At the r2SCAN on HSE06 geometries level, C on O's site next to Zr on Al's site in alpha-Al2O3 in R-3c (charge 0, spin 1/2, about C1 symmetry, nucleus: Al with 5 O at 1.87 to 2.05 Å and 1 C at 1.92 Å, 1.92 Å from the atom with the most spin) shows a ²⁷Al nuclear quadrupole coupling constant (NQCC) of -12.4 MHz and a spin-up minus spin-down electron count in the atom's Voronoi cell of 0.002 electrons.